[DFT-HSE06] tetragonal CsInSe (P4/nmm, no. 129): calculated smallest direct gap = 1.038 eV, median optical excitation energy = 4.067 eV
[PET-MAD-S 1.6 (machine-learned potential)] monoclinic WCr10 (C2/m, no. 12), under biaxial strain of +0.5% in the (010) plane: total energy per atom referenced to zero strain = 0.779 meV per atom, mean in-plane stress σ_∥ (positive = tensile) = 2.131 GPa
[PBEsol+DMFT] tetragonal MnCu2Zn (P4/mmm, no. 123), -1.5% (001) biaxial strain, out-of-plane dimension fixed: largest lasting magnetic moment of any d shell in the paramagnetic regime = 3.127 Bohr magnetons, highest instantaneous on-site magnetic moment of the d electrons = 3.362 Bohr magnetons
[DFT-PBEsol] monoclinic YAgSe2 (C2/m, no. 12), under biaxial strain of +1.5% in the (100) plane: hole eff. mass (directional harmonic avg.) = 0.341 m₀, total energy per atom referenced to zero strain = 2.593 meV per atom, mean in-plane stress σ_∥ (positive = tensile) = 1.235 GPa
[r²SCAN+D3(BJ)] triclinic Sr10N4SeS3 (P1, no. 1), under biaxial strain of -3% in the (010) plane: effective mass of electrons = 0.33 m₀
[PET-OMAD-S (machine-learned potential)] monoclinic NaSbS2 (C2/m, no. 12), under biaxial strain of +3% in the (001) plane: total energy per atom referenced to zero strain = 10.62 meV per atom, mean in-plane stress σ_∥ (positive = tensile) = 2.375 GPa
[SOGGA] monoclinic CdBH5 (C2/c, no. 15), under biaxial strain of -0.5% in the (001) plane: effective mass of electrons = 0.57 m₀
[TPSS] SrTa2O6 (P4/mmm), +2% biaxial strain in the (001) plane (remark: doubtful): effective mass of electrons = 0.42 m₀
[DFT-r2SCAN] Ta2Ni2AlIn (P-4m2), on the lattice of Ta2Pt2AlIn: arithmetic mean of the Voigt and Reuss shear moduli = 63.60 GPa, E_Hill = 151.9 GPa, C11 = 168.7 GPa, C12 = 42.75 GPa, C13 = 38.10 GPa
[MACE-MPA-0 (machine-learned potential)] Mg3Be2Se2Te3 (Imm2) (remark: without LO-TO splitting): highest phonon wavenumber at q = 0 (without LO–TO splitting) = 458 cm-1
[DFT-r2SCAN] cubic HfCrRuAl (F-43m, no. 216), up-up-down-down antiferromagnetic order: largest local spin magnetic moment μ_spin = 2.829 Bohr magnetons, magnetic energy difference ΔE vs. the FM-start calculation = 205.3 meV per Cr atom
[DFT-r2SCAN] monoclinic MgZn2Te3 (Cc, no. 9): E_f = -0.7 eV/atom